Crystal & Symmetry & Method & Remark & Energy of mixing from Li3PS4 and Li3PSe4 in the I-42m structure [meV/atom] \\
\hline
orthorhombic Li3PSe2S2 & No. 42 & DFT-HSE06 & doubtful: it includes the strain energy of another functional's geometry & 5.662 \\